{"formula": "Au2 Cu1 P1", "sg": "P4/mmm", "xc": "DFT (r2SCAN)", "remark": "doubtful", "average vF [10⁵ m/s]": 6.987}
{"formula": "indium arsenide", "sg": "P-6m2", "xc": "DFT (r2SCAN)", "remark": "doubtful", "average vF [10⁵ m/s]": 9.695}